- TiW2 in Fd-3m: r²SCAN ρ_calc 13.40 g/cm^3, E_compound − E_competing phases 116 meV per atom, cohesive energy 6.83 eV per atom, total density of states (TDOS) at E_F 0.37 per eV per atom
- cubic aluminum (Al) in P4132: PBEsol formation energy 0.07 eV per atom
- triclinic sodium tetratungstate (Na2W4O13) in P-1: HSE06 theoretical bandgap energy 3.26 eV [measured: band gap 3.1 eV]
- hexagonal Sc3B4Sb in P-6m2: r²SCAN formation energy -0.83 eV per atom
- cubic CaPt3O4 in Pm-3n: r²SCAN theoretical bandgap energy 0.00 eV
- orthorhombic Ba2MgAu3 in Pmmn: r²SCAN formation energy -0.74 eV per atom
- monoclinic Zn5InGaO8 in P2/m: r²SCAN shear modulus of elasticity 51 GPa, E 137 GPa
- Cs7SbTe2 in P2/m: r2SCAN+rVV10 net spin moment 0.00 Bohr magnetons per atom
- monoclinic Pd7B4 in C2/c, (111) surface plane: r²SCAN E_surf 1.52 J m⁻²
- monoclinic LaMoN3 in C2/c: r²SCAN theoretical bandgap energy 2.41 eV
- trigonal W2TeSe3 in P3m1: r2SCAN+rVV10 compression modulus 50 GPa
- orthorhombic Li2S2O7 in Pnma: r²SCAN average volume per atom 11.9 Å³/atom
- monoclinic MgBe2(PO4)2 in C2/c: r²SCAN shear modulus of elasticity 44 GPa, E 111 GPa
- cubic La3SiN in Pm-3m: r²SCAN formation energy -0.94 eV per atom
- triclinic Pt3Sn4Se4 in P1: r2SCAN+rVV10 compression modulus 74 GPa
- Cs2TlBiSe3 in P213: r2SCAN+rVV10 net spin moment 0.00 Bohr magnetons per atom